DFT-PBEsol run on (100)-oriented LaAgGa2Al surface (I-4m2), 8.5-Å-thick slab finished: surface formation energy = 1.34 J/m2
r2SCAN+SOC run on (110)-oriented TiTaMoRh surface (F-43m), 11.1-Å-thick slab finished: surface formation energy = 2.74 J/m2
DFT-r2SCAN run on LiInS2 (Pna21), (100) surface, 10.3 Å film finished: surface formation energy = 0.57 J/m2
vdW-DF3-opt1 run on (11-20)-oriented SrAu3 surface (R-3m), 9.3-Å-thick slab (remark: doubtful: it includes the strain energy of another functional's geometry) finished: surface formation energy = 0.89 J/m2
DFT (LDA) run on (001)-oriented Te surface (Pm-3m), 9.7-Å-thick slab finished: surface formation energy = 0.29 J/m2
WC run on (100)-oriented K2HOBr surface (P2_1/m), 12.6-Å-thick slab (remark: doubtful: it includes the strain energy of another functional's geometry) finished: surface formation energy = 0.18 J/m2
DFT-PBEsol run on Y2PtSi (Amm2), (010) surface, 7.9 Å film finished: surface formation energy = 1.44 J/m2
DFT (LDA) run on (110)-oriented CaYAuGe surface (F-43m), 5.0-Å-thick slab (remark: doubtful: it includes the strain energy of another functional's geometry) finished: surface formation energy = 1.02 J/m2
PET-OMAD-S (machine-learned potential) run on (001)-oriented Tl2HgGeTe4 surface (I-42m), 10.5-Å-thick slab finished: surface formation energy = 0.49 J/m2
DFT-HSE06 run on (11-20)-oriented NbAu2 surface (P6/mmm), 9.2-Å-thick slab (remark: doubtful: it includes the strain energy of another functional's geometry) finished: surface formation energy = 1.96 J/m2
DFT (LDA) run on CaHfO3 (R-3), (10-11) surface, 9.1 Å film (remark: doubtful: it includes the strain energy of another functional's geometry) finished: surface formation energy = 1.50 J/m2
DFT-PBEsol run on (100)-oriented CaRu2As2 surface (I4/mmm), 8.3-Å-thick slab finished: surface formation energy = 1.65 J/m2
PET-OMat-S (machine-learned potential) run on (110)-oriented Ti3MnPd4 surface (P4/mmm), 8.7-Å-thick slab finished: surface formation energy = 1.67 J/m2
HISS run on (10-10)-oriented Ba2Mg6Sn3 surface (P-62m), 15.1-Å-thick slab (remark: doubtful: it includes the strain energy of another functional's geometry) finished: surface formation energy = 0.58 J/m2
HISS run on (010)-oriented EuIrSn2 surface (Cmcm), 16.5-Å-thick slab (remark: doubtful: it includes the strain energy of another functional's geometry) finished: surface formation energy = 0.73 J/m2
DFT-PBEsol run on (100)-oriented YCo2Ge2 surface (P4/nmm), 4.0-Å-thick slab finished: surface formation energy = 1.63 J/m2